crystal & symmetry & system & method & remark & result \\
\hline
R-Nb₂O₅ & - & +1.5% uniaxial strain along [010], other dimensions held & DFT (PBEsol) & - & avg. NN distance rNN 1.868 Å; d_min(Nb–first shell) 1.788 Å; maximum first-shell Nb–neighbour separation r_max 2.184 Å \\
4H-Ag & P6₃/mmc & +1.5% uniaxial strain along [1-100], other dimensions held & DFT (PBEsol) & - & avg. NN distance rNN 2.867 Å; d_min(Ag–first shell) 2.867 Å; maximum first-shell Ag–neighbour separation r_max 2.904 Å \\
Ag10Cu2Sn3Sb & Pm & +1.6% uniaxial strain along [010], other dimensions held & DFT (r2SCAN) & - & avg. NN distance rNN 2.877 Å; d_min(Sn–first shell) 2.829 Å; maximum first-shell Sn–neighbour separation r_max 3.084 Å \\
rhombohedral BaTiO₃ & - & +1.5% shear strain between [0001] and [11-20] & DFT (PBE) & - & avg. NN distance rNN 2.055 Å; d_min(Ti–first shell) 1.861 Å; maximum first-shell Ti–neighbour separation r_max 1.887 Å \\
O6 Pb1 Sn1 Sr1 Ti1 & Pmm2 & on the lattice of BaSrTiSnO6 & DFT (LDA) & - & avg. NN distance rNN 2.051 Å; average distance from the Pb site to its 12 nearest neighbors 2.845 Å \\
In3AlAs4 & R3m & on the lattice of In3AlP4 & DFT (PBEsol) & - & avg. NN distance rNN 2.477 Å; average distance from the As site to its 4 nearest neighbors 2.503 Å \\
SnSi7 & P-43m & +1.5% uniaxial strain along [110], other dimensions held & DFT (r2SCAN) & - & avg. NN distance rNN 2.404 Å; d_min(Si–first shell) 2.385 Å; maximum first-shell Si–neighbour separation r_max 2.543 Å \\
Bi1 K1 O6 Zr2 & C2/m & +1.5% biaxial strain in the (010) plane, other dimensions held & DFT (PBE) & - & avg. NN distance rNN 2.129 Å; d_min(O–first shell) 1.917 Å; maximum first-shell O–neighbour separation r_max 2.113 Å \\
Ga1 In3 N4 & P3m1 & +1.8% shear strain between [11-20] and [0001] & DFT (PBEsol) & - & avg. NN distance rNN 2.071 Å; d_min(N–first shell) 1.928 Å; maximum first-shell N–neighbour separation r_max 2.178 Å \\
B1 CdTe & - & - & DFT (PBEsol) & doubtful & avg. NN distance rNN 2.992 Å \\
Ge2 Hg3 Mg1 Se8 & C2 & +1.6% biaxial strain in the (001) plane, other dimensions held & DFT (PBE) & - & avg. NN distance rNN 2.500 Å; d_min(Mg–first shell) 2.635 Å; maximum first-shell Mg–neighbour separation r_max 2.639 Å \\
Ge1 Hf1 O4 & P4̄m2 & on the lattice of HfTiO4 & DFT (PBEsol) & - & avg. NN distance rNN 1.969 Å; average distance from the Ge site to its 4 nearest neighbors 1.945 Å \\
C3 Si1 V4 & P6₃/mmc & on the lattice of Nb4C3Si & DFT (PBEsol) & - & avg. NN distance rNN 2.225 Å; V-site bond distance averaged over the first neighbor shell 2.162 Å \\
F2 Hf1 I2 & Cmmm & +1.6% uniaxial strain along [100], other dimensions held & PBE+D3(BJ) & - & avg. NN distance rNN 2.340 Å; d_min(F–first shell) 2.069 Å; maximum first-shell F–neighbour separation r_max 2.104 Å \\
WNbTe4 & - & sheet, +1% biaxial strain in its plane & DFT (r2SCAN) & - & avg. NN distance rNN 2.779 Å; thickness between the outermost atoms 4.228 Å; d_min(Nb–first shell) 2.763 Å; maximum first-shell Nb–neighbour separation r_max 2.976 Å \\
huebnerite MnWO₄ & - & +4.5% biaxial strain in the (100) plane, other dimensions held & DFT (PBEsol) & - & avg. NN distance rNN 1.906 Å; d_min(W–first shell) 1.808 Å; maximum first-shell W–neighbour separation r_max 2.177 Å \\